* RbNaTlGaF6 (F-43m): DFT (r2SCAN) (remark: without LO-TO splitting) highest-frequency Γ mode without LO–TO splitting 527 cm⁻¹
* KMn7Pt24 (Pm-3m): DFT (r2SCAN) total magnetic moment per atom 1.00 μ_B/atom